Simulation summary

(-111)-oriented monoclinic HfO2 after surface hydroxylation (2.3 × 10¹⁴ terminal and 2.3 × 10¹⁴ bridging OH groups/cm²), Hf atom (in C9H17HfN2O3; bonded to 2 N and 3 C, and to 2 O of the surface) of the adsorbed product of the step O-Hf(C5H5)(NMe2)2* + O3 → O-Hf(NMe2)2(C5H5O3)* (earlier: HfCp(NMe2)3 binds at O-H and loses NMe2 as HNMe2), coverage 0.76 per nm² by HSE06 ΔSCF on r2SCAN+rVV10 geometries (remark: not checked against measurements; the product may have lower forms; less sure for a transition metal in a compound) → Hf 4f7/2 binding energy shift with respect to Hf coordinated by 3 N and 5 C in gas-phase CpHf(NMe2)3 0.36 eV
Y3Cu4Ge4 (space group Immm, no. 71), r2SCAN structure, axes a < b < c by LAK → specific Sharvin conductance, (001) plane 0.185 ×10¹⁵ S/m², specific Sharvin conductance, (100) plane 0.287 ×10¹⁵ S/m², specific Sharvin conductance, (010) plane 0.218 ×10¹⁵ S/m², specific Sharvin conductance, (110) plane 0.286 ×10¹⁵ S/m², specific Sharvin conductance, (101) plane 0.285 ×10¹⁵ S/m², specific Sharvin conductance, (011) plane 0.222 ×10¹⁵ S/m²
a-InGaZnO4 at a low density of 4.75 g/cm³, O atom (neighbours Ga at 1.81 Å (which has 4 O), Zn at 1.89 Å (4 O), Zn at 1.93 Å (4 O)), defect-free, quenched sample 8 by DFT-r2SCAN (remark: not checked against measurements; a learned potential made the glass) → initial-state oxygen 1s core-electron binding energy minus its mean value in the film without defects -0.69 eV
SiO2(0001) (α-quartz, 9.7 geminal SiOH/nm²), etch step (*O)2SiF2 + H2(g) → (*O)SiHF2 + *OH (H2 breaking the Si-O back bond), 1.44 nm² cell by r2SCAN+rVV10 (remark: charges from the smooth valence density) → net Bader charge on the O atom involved in the reaction at the transition state -1.52 e, net Bader charge on the Si atom involved in the reaction at the transition state 3.23 e